Relaxed structures from a DFT study of an Al vacancy near the interface of pseudomorphic Al0.5Ga0.5N on GaN(0001)

They can include metastable forms and reference structures, such as a clean host or a free molecule. Learned potentials proposed many of the starting structures, and made any amorphous part.

A periodic cell (Al39Ga120N160, charge +2, net moment 1 μB), relaxed in r2SCAN:
319
Lattice="12.7344 0 0 0 11.0283 0 0 0 25.6158" pbc="T T T"
N 3.168 1.848 0.68
N 6.353 1.849 0.729
N 9.537 1.847 0.686
N 12.726 1.85 0.726
N 1.581 4.606 0.681
N 4.763 4.606 0.728
N 7.943 4.605 0.688
N 11.134 4.607 0.732
N 3.174 7.369 0.725
N 6.353 7.363 0.685
N 9.54 7.364 0.731
N 12.722 7.366 0.68
N 1.582 10.124 0.723
N 4.758 10.122 0.674
N 7.947 10.121 0.731
N 11.132 10.119 0.679
Ga 4.756 0.926 1.344
Ga 11.127 0.926 1.341
Ga 3.166 3.683 1.345
Ga 9.534 3.684 1.344
Ga 1.576 6.442 1.339
Ga 7.942 6.441 1.344
Ga 6.347 9.199 1.341
Ga 12.719 9.2 1.341
Ga 1.586 0.933 1.356
Ga 7.951 0.933 1.356
Ga 6.359 3.689 1.357
Ga 12.73 3.69 1.355
Ga 4.768 6.448 1.353
Ga 11.138 6.449 1.353
Ga 3.177 9.207 1.354
Ga 9.546 9.204 1.352
N 1.589 0.927 3.309
N 4.766 0.925 3.302
N 7.954 0.927 3.309
N 11.137 0.925 3.299
N 3.176 3.679 3.303
N 6.362 3.682 3.311
N 9.544 3.681 3.3
N 12.732 3.682 3.309
N 1.585 6.437 3.298
N 4.771 6.438 3.306
N 7.952 6.438 3.3
N 11.14 6.441 3.306
N 3.18 9.2 3.308
N 6.357 9.197 3.299
N 9.548 9.198 3.304
N 12.729 9.197 3.299
Ga 3.179 1.844 3.943
Ga 6.36 1.842 3.937
Ga 9.547 1.845 3.935
Ga 12.73 1.843 3.936
Ga 1.589 4.601 3.939
Ga 4.768 4.599 3.936
Ga 7.956 4.601 3.936
Ga 11.137 4.601 3.931
Ga 3.177 7.357 3.929
Ga 6.363 7.358 3.933
Ga 9.546 7.358 3.932
Ga 12.73 7.358 3.934
Ga 1.585 10.116 3.936
Ga 4.771 10.117 3.94
Ga 7.954 10.114 3.93
Ga 11.139 10.116 3.934
N 0.004 1.837 5.9
N 3.185 1.839 5.907
N 6.366 1.836 5.902
N 9.554 1.84 5.894
N 1.596 4.594 5.902
N 4.772 4.593 5.901
N 7.962 4.596 5.895
N 11.143 4.595 5.892
N 0.001 7.353 5.893
N 3.184 7.353 5.889
N 6.369 7.353 5.892
N 9.553 7.353 5.892
N 1.591 10.114 5.9
N 4.777 10.114 5.902
N 7.962 10.11 5.891
N 11.143 10.111 5.892
Ga 1.595 0.921 6.533
Ga 4.775 0.922 6.533
Ga 7.965 0.918 6.519
Ga 11.143 0.918 6.52
Ga 3.184 3.674 6.534
Ga 6.372 3.678 6.518
Ga 9.554 3.676 6.523
Ga 12.733 3.677 6.52
Ga 1.592 6.435 6.518
Ga 4.777 6.436 6.516
Ga 7.963 6.434 6.519
Ga 11.143 6.432 6.521
Ga 3.184 9.188 6.516
Ga 6.373 9.19 6.516
Ga 9.553 9.19 6.521
Ga 12.732 9.19 6.519
N 1.605 0.917 8.515
N 4.779 0.92 8.514
N 7.974 0.913 8.485
N 11.151 0.914 8.481
N 0.003 3.672 8.485
N 3.188 3.665 8.517
N 6.379 3.674 8.483
N 9.561 3.669 8.487
N 1.596 6.43 8.479
N 4.783 6.431 8.48
N 7.969 6.428 8.48
N 11.147 6.425 8.485
N 0.001 9.185 8.479
N 3.19 9.181 8.479
N 6.381 9.185 8.477
N 9.56 9.186 8.485
Ga 3.191 1.832 9.139
Ga 6.392 1.838 9.098
Ga 9.567 1.833 9.114
Ga 12.73 1.837 9.106
Ga 1.584 4.598 9.103
Ga 4.793 4.598 9.097
Ga 7.975 4.593 9.106
Ga 11.148 4.59 9.117
Ga 0.003 7.348 9.104
Ga 3.188 7.342 9.104
Ga 6.38 7.347 9.101
Ga 9.559 7.348 9.11
Ga 1.594 10.089 9.098
Ga 4.787 10.089 9.091
Ga 7.97 10.103 9.109
Ga 11.15 10.108 9.113
N 6.408 1.835 11.069
N 9.581 1.83 11.084
N 12.733 1.833 11.074
N 1.582 4.598 11.073
N 4.801 4.597 11.067
N 7.98 4.587 11.071
N 11.157 4.578 11.088
N 0.005 7.342 11.063
N 3.191 7.335 11.068
N 6.388 7.341 11.065
N 9.562 7.343 11.075
N 1.595 10.072 11.06
N 4.798 10.077 11.053
N 7.974 10.101 11.076
N 11.156 10.113 11.077
N 3.2 1.826 11.221
Ga 4.865 0.864 11.637
Ga 3.191 3.748 11.647
Ga 1.532 0.854 11.66
Ga 8 0.907 11.698
Ga 11.16 0.911 11.736
Ga 0.005 3.658 11.722
Ga 6.393 3.675 11.689
Ga 9.564 3.666 11.715
Ga 1.59 6.441 11.707
Ga 4.794 6.44 11.69
Ga 7.976 6.422 11.704
Ga 11.152 6.421 11.697
Ga 3.195 9.172 11.69
Ga 6.394 9.168 11.699
Ga 9.57 9.181 11.698
Ga 12.73 9.168 11.713
N 1.634 0.888 13.649
Al 3.208 1.819 13.62
N 3.243 9.192 13.631
N 4.795 0.88 13.661
N 8.03 0.929 13.664
N 11.177 0.906 13.734
N 9.536 3.643 13.689
N 0.054 3.652 13.702
N 3.164 3.665 13.674
N 6.413 3.682 13.655
N 1.57 6.407 13.678
N 4.822 6.435 13.651
N 7.943 6.4 13.676
N 11.183 6.428 13.653
N 6.358 9.159 13.673
N 9.601 9.201 13.657
N 12.704 9.154 13.664
Ga 6.41 1.833 14.239
Al 1.594 4.597 14.249
Ga 4.799 4.589 14.247
Al 6.386 7.337 14.241
Al 4.789 10.081 14.225
Ga 0.096 1.801 14.349
Al 9.597 1.831 14.272
Al 7.98 4.586 14.257
Ga 11.154 4.581 14.276
Al 0 7.344 14.256
Ga 3.197 7.347 14.264
Ga 9.567 7.341 14.264
Ga 1.61 10.059 14.328
Ga 7.983 10.095 14.262
Al 11.167 10.095 14.266
N 1.543 4.604 16.15
N 6.351 7.31 16.142
N 12.663 7.29 16.146
N 4.758 10.061 16.128
N 6.426 1.844 16.214
N 9.581 1.809 16.173
N 4.803 4.579 16.221
N 7.925 4.555 16.157
N 11.171 4.589 16.24
N 3.25 7.324 16.225
N 9.575 7.358 16.227
N 1.621 9.892 16.182
N 7.996 10.12 16.229
N 11.109 10.081 16.162
N 0.177 1.841 16.446
Al 8.033 0.906 16.797
Al 6.382 3.67 16.808
Ga 9.548 3.662 16.819
Al 4.804 6.446 16.798
Ga 7.966 6.412 16.804
Al 11.13 6.424 16.802
Ga 1.565 6.507 16.793
Ga 6.402 9.134 16.798
Ga 0.005 9.172 16.771
Al 3.164 9.169 16.773
Al 9.563 9.178 16.799
Ga 5.064 0.716 16.882
Ga 11.169 0.858 16.863
Al 0.004 3.743 16.856
Ga 3.134 3.966 16.896
N 1.473 1.521 17.067
N 1.487 1.142 18.452
N 4.7 0.921 18.718
N 7.963 0.951 18.684
N 6.385 3.707 18.69
N 12.733 3.761 18.725
N 4.802 6.467 18.686
N 11.15 6.474 18.693
N 3.204 9.234 18.669
N 6.313 9.187 18.748
N 9.561 9.222 18.69
N 12.661 9.186 18.741
N 11.063 0.909 18.794
N 3.135 3.711 18.76
N 9.497 3.669 18.771
N 1.543 6.444 18.751
N 7.91 6.425 18.759
Ga 1.552 10.123 19.209
Al 3.139 1.885 19.264
Al 7.942 4.611 19.345
Ga 3.174 7.376 19.334
Al 6.353 7.363 19.341
Ga 9.537 7.374 19.345
Al 12.702 7.372 19.332
Al 4.74 10.096 19.341
Ga 7.951 10.122 19.344
Al 11.108 10.111 19.347
Ga 6.373 1.875 19.358
Al 9.507 1.852 19.354
Ga 12.63 1.918 19.358
Al 1.541 4.644 19.371
Ga 4.799 4.635 19.365
Ga 11.105 4.643 19.363
N 3.105 1.831 21.146
N 9.484 1.836 21.233
N 1.536 4.6 21.236
N 7.899 4.59 21.227
N 6.311 7.35 21.223
N 12.68 7.353 21.219
N 4.722 10.113 21.21
N 11.081 10.104 21.228
N 1.6 10.181 21.196
N 0.003 1.882 21.285
N 6.367 1.872 21.291
N 4.785 4.63 21.299
N 11.147 4.636 21.308
N 3.195 7.395 21.283
N 9.559 7.387 21.297
N 7.967 10.144 21.293
Al 1.567 0.944 21.85
Al 3.157 9.226 21.839
Ga 12.711 9.214 21.846
Ga 4.729 0.933 21.857
Al 7.939 0.934 21.881
Ga 11.101 0.926 21.877
Ga 3.149 3.684 21.864
Al 6.353 3.698 21.883
Ga 9.517 3.689 21.885
Al 12.713 3.707 21.882
Ga 7.93 6.445 21.878
Ga 1.563 6.459 21.878
Al 4.758 6.462 21.877
Al 11.127 6.461 21.88
Ga 6.338 9.201 21.875
Al 9.533 9.207 21.878
N 1.611 0.958 23.737
N 3.193 9.234 23.732
N 4.714 0.918 23.805
N 11.091 0.916 23.823
N 7.972 0.955 23.765
N 0.018 3.713 23.763
N 3.131 3.665 23.811
N 6.384 3.711 23.765
N 9.498 3.672 23.832
N 1.543 6.431 23.823
N 7.906 6.428 23.827
N 4.792 6.471 23.761
N 11.163 6.473 23.765
N 6.311 9.187 23.821
N 9.568 9.227 23.764
N 12.691 9.192 23.802
Al 3.159 1.85 24.404
Ga 6.35 1.855 24.4
Al 9.529 1.851 24.41
Ga 12.723 1.856 24.397
Al 1.573 4.609 24.404
Ga 4.761 4.613 24.399
Al 7.938 4.608 24.413
Ga 11.131 4.616 24.403
Ga 3.171 7.379 24.393
Al 6.346 7.365 24.408
Ga 9.539 7.371 24.402
Al 12.717 7.371 24.402
Ga 1.579 10.132 24.393
Al 4.748 10.124 24.395
Ga 7.945 10.126 24.403
Al 11.126 10.122 24.4

A periodic cell (Al39Ga120N160, charge +3), relaxed in r2SCAN:
319
Lattice="12.7344 0 0 0 11.0283 0 0 0 25.6158" pbc="T T T"
N 3.168 1.84 0.68
N 6.353 1.842 0.73
N 9.537 1.84 0.688
N 12.728 1.842 0.727
N 1.581 4.597 0.682
N 4.762 4.598 0.73
N 7.944 4.598 0.69
N 11.135 4.599 0.734
N 3.174 7.36 0.734
N 6.353 7.356 0.689
N 9.541 7.357 0.734
N 12.723 7.357 0.689
N 1.583 10.118 0.728
N 4.761 10.116 0.682
N 7.948 10.115 0.735
N 11.131 10.113 0.687
Ga 11.127 0.921 1.35
Ga 9.534 3.677 1.35
Ga 1.587 0.927 1.365
Ga 4.756 0.921 1.352
Ga 7.952 0.927 1.362
Ga 3.166 3.675 1.351
Ga 6.36 3.683 1.363
Ga 12.731 3.683 1.361
Ga 1.576 6.432 1.35
Ga 4.77 6.439 1.362
Ga 7.942 6.435 1.351
Ga 11.137 6.441 1.362
Ga 3.179 9.2 1.363
Ga 6.349 9.193 1.35
Ga 9.545 9.198 1.361
Ga 12.719 9.193 1.351
N 1.59 0.924 3.314
N 4.766 0.922 3.306
N 7.954 0.924 3.311
N 11.138 0.922 3.303
N -0.001 3.679 3.312
N 3.176 3.675 3.306
N 6.362 3.679 3.314
N 9.544 3.678 3.302
N 1.585 6.432 3.304
N 4.772 6.434 3.311
N 7.952 6.435 3.303
N 11.14 6.437 3.31
N 3.18 9.196 3.312
N 6.358 9.193 3.304
N 9.548 9.194 3.309
N 12.73 9.193 3.304
Ga 3.18 1.841 3.948
Ga 6.361 1.839 3.942
Ga 9.548 1.842 3.939
Ga 12.73 1.84 3.942
Ga 1.59 4.596 3.945
Ga 4.768 4.596 3.941
Ga 7.956 4.598 3.939
Ga 11.137 4.597 3.936
Ga 3.178 7.354 3.934
Ga 6.364 7.355 3.938
Ga 9.546 7.355 3.937
Ga 12.731 7.355 3.939
Ga 1.586 10.113 3.942
Ga 4.772 10.114 3.945
Ga 7.954 10.111 3.935
Ga 11.139 10.113 3.939
N 0.005 1.837 5.904
N 3.185 1.839 5.912
N 6.366 1.836 5.905
N 9.554 1.84 5.896
N 1.597 4.594 5.906
N 4.772 4.593 5.905
N 7.963 4.596 5.897
N 11.144 4.595 5.895
N 0.001 7.353 5.896
N 3.184 7.353 5.892
N 6.37 7.353 5.895
N 9.553 7.353 5.895
N 1.592 10.114 5.904
N 4.778 10.115 5.906
N 7.963 10.11 5.894
N 11.144 10.111 5.895
Ga 1.595 0.921 6.535
Ga 4.776 0.922 6.535
Ga 7.966 0.918 6.52
Ga 11.143 0.918 6.521
Ga 3.185 3.674 6.537
Ga 6.372 3.678 6.519
Ga 9.555 3.676 6.523
Ga 12.733 3.678 6.521
Ga 1.593 6.436 6.519
Ga 4.777 6.437 6.517
Ga 7.963 6.434 6.52
Ga 11.143 6.433 6.522
Ga 3.185 9.189 6.517
Ga 6.374 9.19 6.517
Ga 9.554 9.19 6.522
Ga 12.732 9.19 6.52
N 1.606 0.922 8.521
N 4.778 0.923 8.52
N 7.974 0.917 8.486
N 11.151 0.917 8.483
N 0.003 3.676 8.487
N 3.189 3.669 8.523
N 6.38 3.678 8.484
N 9.561 3.673 8.488
N 1.597 6.434 8.481
N 4.783 6.436 8.481
N 7.969 6.433 8.482
N 11.148 6.429 8.487
N 0.001 9.189 8.48
N 3.19 9.184 8.481
N 6.381 9.189 8.479
N 9.561 9.19 8.487
Ga 3.192 1.836 9.137
Ga 6.393 1.842 9.094
Ga 9.566 1.837 9.109
Ga 12.729 1.842 9.102
Ga 1.584 4.604 9.099
Ga 4.795 4.603 9.093
Ga 7.975 4.598 9.102
Ga 11.147 4.595 9.113
Ga 3.189 7.347 9.102
Ga 0.003 7.352 9.102
Ga 6.381 7.351 9.098
Ga 9.559 7.353 9.107
Ga 1.595 10.091 9.096
Ga 4.787 10.092 9.088
Ga 7.971 10.107 9.106
Ga 11.15 10.112 9.11
N 6.41 1.842 11.067
N 9.58 1.838 11.082
N 12.731 1.842 11.074
N 1.581 4.609 11.072
N 4.804 4.607 11.066
N 7.98 4.594 11.069
N 11.155 4.587 11.087
N 0.005 7.35 11.065
N 3.191 7.343 11.07
N 6.39 7.349 11.064
N 9.562 7.351 11.075
N 1.596 10.077 11.06
N 4.798 10.081 11.054
N 7.974 10.108 11.076
N 11.157 10.119 11.079
N 3.201 1.834 11.246
Ga 1.527 0.858 11.648
Ga 4.873 0.866 11.631
Ga 3.192 3.765 11.638
Ga 8 0.913 11.692
Ga 11.156 0.917 11.724
Ga 0.005 3.671 11.708
Ga 6.395 3.682 11.682
Ga 9.563 3.673 11.705
Ga 7.977 6.429 11.697
Ga 11.152 6.431 11.691
Ga 1.59 6.45 11.701
Ga 4.796 6.45 11.684
Ga 3.195 9.179 11.687
Ga 6.396 9.175 11.694
Ga 9.57 9.188 11.693
Ga 12.73 9.175 11.71
N 1.633 0.9 13.642
Al 3.21 1.83 13.572
N 4.823 6.449 13.648
N 3.241 9.203 13.634
N 4.795 0.887 13.661
N 8.028 0.938 13.661
N 11.172 0.916 13.731
N 0.052 3.67 13.694
N 3.166 3.678 13.672
N 6.414 3.691 13.651
N 9.534 3.653 13.684
N 1.571 6.417 13.68
N 7.944 6.41 13.673
N 11.183 6.441 13.652
N 6.359 9.17 13.672
N 9.603 9.212 13.658
N 12.707 9.166 13.668
Ga 6.407 1.841 14.227
Al 1.598 4.606 14.236
Ga 4.802 4.6 14.228
Al 7.979 4.596 14.247
Al 6.39 7.348 14.231
Al 0.001 7.355 14.248
Al 4.79 10.09 14.219
Ga 0.088 1.819 14.297
Al 9.591 1.842 14.259
Ga 11.148 4.594 14.257
Ga 3.199 7.356 14.254
Ga 9.565 7.352 14.254
Ga 1.612 10.077 14.32
Ga 7.982 10.104 14.254
Al 11.168 10.105 14.258
N 1.545 4.61 16.147
N 6.358 7.324 16.137
N 12.665 7.309 16.148
N 4.758 10.062 16.13
N 9.57 1.821 16.165
N 6.425 1.855 16.207
N 4.821 4.607 16.208
N 7.927 4.566 16.151
N 11.16 4.606 16.227
N 3.248 7.339 16.226
N 9.574 7.37 16.221
N 1.626 9.943 16.189
N 7.998 10.129 16.226
N 11.116 10.094 16.165
N 0.16 1.854 16.408
Al 8.026 0.914 16.788
Al 6.387 3.68 16.798
Ga 9.54 3.673 16.809
Al 12.72 3.793 16.84
Ga 7.967 6.42 16.797
Al 11.123 6.441 16.789
Ga 1.565 6.522 16.786
Al 4.816 6.468 16.783
Ga 6.408 9.142 16.792
Ga 0.017 9.191 16.761
Al 3.161 9.183 16.763
Al 9.561 9.184 16.793
Ga 5.076 0.718 16.865
Ga 11.126 0.865 16.856
Ga 3.162 4.035 16.883
N 1.406 1.563 17.018
N 1.461 1.382 18.282
N 4.704 0.909 18.705
N 7.96 0.946 18.677
N 3.145 3.72 18.741
N 6.388 3.702 18.683
N 12.721 3.772 18.709
N 4.815 6.46 18.677
N 11.137 6.466 18.683
N 3.215 9.209 18.675
N 6.315 9.184 18.746
N 9.564 9.22 18.688
N 12.659 9.165 18.748
N 11.049 0.898 18.786
N 9.493 3.663 18.764
N 1.544 6.439 18.75
N 7.911 6.422 18.754
Al 3.193 1.905 19.246
Ga 12.572 1.936 19.348
Al 7.942 4.609 19.342
Ga 3.201 7.322 19.342
Al 12.68 7.327 19.336
Al 6.362 7.362 19.342
Ga 9.529 7.372 19.346
Al 4.753 10.091 19.348
Ga 7.952 10.119 19.343
Al 9.492 1.85 19.354
Ga 6.381 1.873 19.355
Al 1.541 4.638 19.366
Ga 4.816 4.632 19.366
Ga 11.085 4.643 19.363
Ga 1.572 9.809 19.388
Al 11.101 10.104 19.357
N 3.097 1.816 21.116
N 9.484 1.826 21.23
N 1.536 4.588 21.227
N 7.898 4.581 21.223
N 6.311 7.34 21.222
N 12.678 7.338 21.219
N 4.721 10.101 21.213
N 11.082 10.094 21.232
N 0.007 1.866 21.26
N 6.364 1.862 21.285
N 4.785 4.618 21.295
N 11.146 4.623 21.303
N 3.199 7.379 21.286
N 9.56 7.378 21.296
N 1.602 10.135 21.256
N 7.968 10.136 21.29
Al 1.568 0.935 21.847
Ga 4.731 0.922 21.86
Al 7.937 0.924 21.886
Ga 11.097 0.916 21.884
Ga 3.148 3.675 21.864
Al 6.355 3.688 21.887
Ga 9.513 3.68 21.891
Al 12.713 3.697 21.881
Ga 1.563 6.444 21.889
Al 4.766 6.446 21.887
Ga 7.93 6.435 21.884
Al 11.121 6.445 21.888
Al 3.189 9.196 21.884
Ga 6.345 9.191 21.883
Al 9.527 9.197 21.885
Ga 12.677 9.182 21.893
N 1.611 0.945 23.728
N 4.713 0.909 23.802
N 7.972 0.946 23.765
N 11.092 0.907 23.822
N 0.019 3.7 23.758
N 3.131 3.652 23.804
N 6.385 3.702 23.764
N 9.498 3.663 23.831
N 1.543 6.42 23.826
N 7.907 6.419 23.828
N 4.793 6.459 23.765
N 11.164 6.462 23.768
N 3.2 9.219 23.756
N 6.313 9.178 23.823
N 9.568 9.218 23.766
N 12.687 9.178 23.824
Al 3.159 1.84 24.409
Ga 6.351 1.847 24.406
Al 9.528 1.843 24.416
Ga 12.724 1.846 24.404
Al 1.573 4.596 24.409
Ga 4.763 4.601 24.406
Al 7.938 4.6 24.419
Ga 11.131 4.604 24.41
Ga 3.174 7.36 24.413
Al 6.348 7.356 24.417
Ga 9.539 7.362 24.411
Al 12.716 7.354 24.419
Ga 1.582 10.123 24.406
Al 4.755 10.117 24.41
Ga 7.946 10.118 24.412
Al 11.12 10.114 24.416

A periodic cell (Al39Ga120N160, charge +1), relaxed in r2SCAN:
319
Lattice="12.7344 0 0 0 11.0283 0 0 0 25.6158" pbc="T T T"
N 3.166 1.845 0.671
N 6.351 1.847 0.719
N 9.535 1.845 0.68
N 12.724 1.847 0.721
N 1.579 4.602 0.672
N 4.761 4.604 0.717
N 7.942 4.602 0.68
N 11.133 4.604 0.726
N 3.172 7.364 0.716
N 6.351 7.36 0.675
N 9.54 7.361 0.728
N 12.722 7.361 0.677
N 1.581 10.12 0.718
N 4.758 10.119 0.668
N 7.946 10.118 0.724
N 11.129 10.116 0.678
Ga 4.755 0.924 1.337
Ga 11.124 0.924 1.339
Ga 3.166 3.681 1.337
Ga 6.358 3.687 1.349
Ga 9.533 3.681 1.34
Ga 1.576 6.439 1.336
Ga 4.767 6.444 1.346
Ga 7.94 6.438 1.339
Ga 3.177 9.203 1.348
Ga 6.346 9.196 1.336
Ga 12.718 9.196 1.34
Ga 1.584 0.931 1.351
Ga 7.949 0.931 1.35
Ga 12.729 3.688 1.351
Ga 11.137 6.445 1.352
Ga 9.543 9.202 1.351
N 1.589 0.926 3.303
N 4.768 0.924 3.294
N 7.956 0.927 3.303
N 11.137 0.924 3.296
N 3.177 3.68 3.294
N 6.364 3.683 3.302
N 9.546 3.681 3.297
N 12.733 3.683 3.303
N 1.586 6.438 3.294
N 4.772 6.44 3.3
N 7.953 6.439 3.296
N 11.141 6.44 3.305
N 3.18 9.198 3.301
N 6.359 9.196 3.294
N 9.549 9.198 3.304
N 12.729 9.196 3.296
Ga 3.181 1.845 3.938
Ga 6.362 1.843 3.933
Ga 9.549 1.845 3.938
Ga 12.73 1.844 3.936
Ga 1.589 4.601 3.938
Ga 4.77 4.601 3.933
Ga 7.957 4.601 3.937
Ga 11.139 4.6 3.935
Ga 3.179 7.358 3.932
Ga 6.364 7.359 3.934
Ga 9.547 7.358 3.934
Ga 12.733 7.359 3.939
Ga 1.587 10.115 3.935
Ga 4.772 10.116 3.937
Ga 7.954 10.115 3.933
Ga 11.141 10.116 3.939
N 0.006 1.842 5.894
N 3.188 1.842 5.896
N 6.373 1.841 5.892
N 9.559 1.842 5.896
N 1.596 4.598 5.896
N 4.779 4.598 5.892
N 7.966 4.598 5.894
N 11.149 4.598 5.895
N 0.005 7.357 5.896
N 3.187 7.356 5.891
N 6.372 7.356 5.891
N 9.557 7.356 5.893
N 1.596 10.114 5.894
N 4.779 10.114 5.894
N 7.965 10.113 5.891
N 11.149 10.114 5.896
Ga 1.597 0.922 6.53
Ga 4.781 0.924 6.526
Ga 7.967 0.923 6.526
Ga 11.151 0.923 6.531
Ga 0.006 3.678 6.531
Ga 3.188 3.68 6.529
Ga 6.373 3.68 6.524
Ga 9.559 3.679 6.529
Ga 1.597 6.436 6.528
Ga 4.78 6.438 6.524
Ga 7.965 6.438 6.524
Ga 11.148 6.435 6.529
Ga 0.006 9.194 6.531
Ga 3.187 9.194 6.527
Ga 6.373 9.195 6.523
Ga 9.557 9.194 6.527
N 1.606 0.92 8.493
N 4.79 0.923 8.486
N 7.978 0.922 8.489
N 11.162 0.922 8.492
N 0.015 3.673 8.495
N 3.195 3.678 8.49
N 6.382 3.679 8.485
N 9.568 3.676 8.49
N 1.603 6.431 8.487
N 4.787 6.436 8.484
N 7.973 6.436 8.482
N 11.156 6.431 8.491
N 0.013 9.193 8.491
N 3.193 9.192 8.488
N 6.381 9.194 8.481
N 9.566 9.193 8.489
Ga 0.018 1.836 9.132
Ga 3.199 1.839 9.118
Ga 6.386 1.84 9.113
Ga 9.573 1.839 9.123
Ga 1.604 4.596 9.123
Ga 4.79 4.598 9.113
Ga 7.978 4.599 9.113
Ga 11.159 4.593 9.127
Ga 0.014 7.353 9.119
Ga 3.194 7.352 9.116
Ga 6.383 7.356 9.11
Ga 9.565 7.353 9.118
Ga 1.604 10.111 9.126
Ga 4.79 10.11 9.11
Ga 7.973 10.11 9.117
Ga 11.158 10.114 9.124
N 0.034 1.829 11.105
N 3.21 1.839 11.086
N 6.397 1.839 11.076
N 9.59 1.836 11.088
N 1.61 4.59 11.091
N 4.796 4.595 11.076
N 7.989 4.598 11.072
N 11.171 4.584 11.095
N 3.197 7.348 11.076
N 0.022 7.351 11.077
N 6.39 7.356 11.068
N 9.571 7.35 11.08
N 1.608 10.112 11.092
N 4.798 10.111 11.068
N 7.978 10.108 11.079
N 11.165 10.117 11.086
Ga 1.629 0.914 11.729
Ga 4.808 0.917 11.693
Ga 7.992 0.918 11.702
Ga 11.178 0.918 11.74
Ga 0.026 3.662 11.731
Ga 3.208 3.68 11.704
Ga 6.396 3.681 11.694
Ga 9.572 3.674 11.719
Ga 1.608 6.431 11.719
Ga 4.797 6.439 11.696
Ga 7.976 6.435 11.71
Ga 11.165 6.43 11.705
Ga 0.016 9.185 11.723
Ga 3.205 9.188 11.702
Ga 6.386 9.191 11.709
Ga 9.573 9.191 11.705
N 6.433 3.701 13.647
N 4.831 6.458 13.648
N 3.244 9.206 13.646
N 1.701 0.936 13.726
N 4.796 0.908 13.675
N 8.038 0.938 13.659
N 11.181 0.908 13.741
N 0.065 3.654 13.714
N 3.191 3.663 13.691
N 9.547 3.653 13.691
N 1.582 6.402 13.692
N 7.947 6.42 13.68
N 11.194 6.435 13.662
N 6.357 9.181 13.68
N 9.605 9.21 13.662
N 12.715 9.162 13.68
Al 3.266 1.854 14.221
Ga 0.097 1.799 14.337
Al 9.593 1.838 14.273
Ga 6.423 1.851 14.262
Al 1.623 4.587 14.273
Ga 4.823 4.614 14.263
Al 7.989 4.602 14.257
Ga 11.168 4.583 14.278
Al 0.018 7.341 14.265
Ga 9.572 7.35 14.267
Ga 3.208 7.357 14.27
Al 6.387 7.362 14.255
Ga 1.618 10.084 14.323
Al 4.792 10.112 14.251
Ga 7.981 10.11 14.27
Al 11.168 10.097 14.271
N 4.723 10.151 16.145
N 9.55 1.813 16.174
N 6.436 1.876 16.216
N 1.609 4.52 16.17
N 4.851 4.631 16.217
N 7.954 4.588 16.155
N 11.194 4.576 16.243
N 12.695 7.271 16.159
N 3.243 7.353 16.228
N 6.34 7.359 16.153
N 9.588 7.362 16.229
N 1.599 9.929 16.196
N 7.993 10.131 16.231
N 11.106 10.076 16.171
N 0.143 1.769 16.47
Ga 4.708 1.032 16.712
Ga 3.269 3.576 16.731
Al 7.963 0.92 16.794
Al 6.401 3.692 16.782
Ga 9.548 3.668 16.814
Ga 1.615 6.424 16.787
Al 4.797 6.443 16.788
Ga 7.95 6.442 16.797
Al 11.142 6.418 16.795
Ga 12.731 9.15 16.774
Al 3.177 9.203 16.765
Ga 6.345 9.221 16.789
Al 9.543 9.179 16.798
Ga 11.083 0.849 16.872
Al 0.035 3.739 16.856
N 1.333 1.253 17.046
N 1.395 1.147 18.382
N 4.688 0.923 18.696
N 7.951 0.947 18.688
N 3.135 3.668 18.709
N 6.387 3.708 18.678
N 12.728 3.75 18.722
N 1.548 6.428 18.75
N 4.798 6.466 18.684
N 11.147 6.467 18.69
N 3.199 9.233 18.671
N 6.307 9.189 18.748
N 9.556 9.215 18.692
N 11.026 0.894 18.801
N 9.494 3.666 18.77
N 7.906 6.427 18.757
N 12.659 9.177 18.751
Al 3.174 1.877 19.253
Ga 6.336 1.858 19.308
Al 1.579 4.613 19.323
Ga 4.773 4.612 19.311
Al 7.93 4.609 19.332
Al 12.704 7.34 19.325
Ga 3.183 7.355 19.321
Al 6.346 7.367 19.325
Ga 9.529 7.367 19.337
Ga 1.561 9.995 19.294
Al 4.75 10.133 19.298
Ga 7.937 10.122 19.331
Al 9.475 1.85 19.352
Ga 12.577 1.917 19.352
Ga 11.1 4.636 19.354
Al 11.093 10.1 19.352
N 3.083 1.815 21.137
N 9.475 1.832 21.235
N 1.536 4.588 21.209
N 7.895 4.587 21.22
N 6.307 7.345 21.214
N 12.677 7.342 21.214
N 4.715 10.108 21.191
N 11.076 10.095 21.232
N 1.592 10.159 21.226
N 6.356 1.866 21.27
N 12.726 1.87 21.275
N 4.776 4.62 21.272
N 11.144 4.628 21.302
N 3.192 7.388 21.277
N 9.557 7.381 21.294
N 7.963 10.139 21.289
Al 1.556 0.938 21.847
Ga 4.725 0.925 21.837
Ga 3.146 3.676 21.841
Al 3.172 9.212 21.841
Al 7.922 0.931 21.866
Ga 11.088 0.92 21.874
Al 6.343 3.689 21.856
Ga 9.509 3.686 21.876
Al 12.715 3.702 21.864
Ga 1.564 6.442 21.86
Al 4.757 6.446 21.855
Ga 7.923 6.44 21.866
Al 11.121 6.451 21.873
Ga 6.33 9.198 21.856
Al 9.521 9.2 21.873
Ga 12.691 9.193 21.859
N 1.604 0.95 23.733
N 6.38 3.707 23.748
N 4.789 6.463 23.747
N 3.193 9.227 23.732
N 4.709 0.913 23.793
N 11.085 0.91 23.821
N 7.966 0.951 23.756
N 0.017 3.707 23.751
N 3.128 3.658 23.797
N 9.495 3.668 23.826
N 1.539 6.423 23.812
N 7.903 6.424 23.82
N 11.16 6.467 23.761
N 6.306 9.182 23.811
N 9.564 9.221 23.761
N 12.685 9.183 23.808
Al 3.156 1.845 24.392
Al 9.522 1.847 24.402
Ga 6.344 1.852 24.386
Ga 12.718 1.852 24.391
Al 1.572 4.602 24.393
Ga 4.758 4.606 24.383
Al 7.933 4.604 24.401
Ga 11.128 4.609 24.395
Ga 3.17 7.368 24.383
Al 6.342 7.361 24.395
Ga 9.535 7.365 24.397
Al 12.715 7.36 24.399
Ga 1.578 10.125 24.389
Al 4.748 10.121 24.387
Ga 7.939 10.122 24.393
Al 11.119 10.116 24.4
